{"compound": "elemental silicon", "system": "substitutional Re impurity, charge 0, spin 1/2, about D2d symmetry, nucleus: Re with 4 Si at 2.37 Å, part of the defect and with the most spin", "method": "hybrid DFT (HSE06)", "remark": "a mean over unlike nuclei or directions", "spin density integrated over the atom's Voronoi cell [electrons]": 0.858, "s contribution to the site's PAW-sphere spin magnetisation [electrons]": 0.013, "integrated d spin density inside the atomic PAW sphere [electrons]": 0.763}